{"compound": "NiAs-type IrSn", "space_group": "P63/mmc", "system": "Mn substituting for Ir, 16.7% Mn", "method": "HSE06", "density of states within about 0.4 eV of the Fermi energy [states/eV per atom]": 0.355, "DOS spin polarization near EF [%]": -11.84, "net spin magnetization integrated over the cell [Bohr magnetons]": 4.318, "max. atomic spin moment ms [Bohr magnetons]": 4.329}
{"compound": "AsS", "space_group": "C2/m", "system": "Sb substituting for S, 1 in 24", "method": "LDA", "density of states within about 0.4 eV of the Fermi energy [states/eV per atom]": 0.132}
{"compound": "MgCu₃Zn₉", "space_group": "P-1", "method": "r2SCAN", "density of states within about 0.4 eV of the Fermi energy [states/eV per atom]": 0.271}
{"compound": "Mo3S3Br", "space_group": "R-3", "system": "neutral S vacancy, 28-atom cell", "method": "HSE06", "density of states within about 0.4 eV of the Fermi energy [states/eV per atom]": 0.298}
{"compound": "BaLaRu₂Ge₂", "space_group": "P4mm", "method": "AM05", "density of states within about 0.4 eV of the Fermi energy [states/eV per atom]": 0.656}
{"compound": "In₄N₂AsSb", "space_group": "Pmm2", "system": "neutral Sb antisite on the As site (Sb(As)), 32-atom cell", "method": "PBEsol+D3", "density of states within about 0.4 eV of the Fermi energy [states/eV per atom]": 0.284}
{"compound": "TaNbNi", "space_group": "Fmmm", "system": "neutral Ta monovacancy (V(Ta)), 36-atom cell", "method": "PBEsol", "density of states within about 0.4 eV of the Fermi energy [states/eV per atom]": 1.000}
{"compound": "Yb₃Pd₄", "space_group": "R-3", "system": "Ta substitutional on Yb (Ta(Yb)), 1 in 12", "method": "HSE12", "density of states within about 0.4 eV of the Fermi energy [states/eV per atom]": 0.317}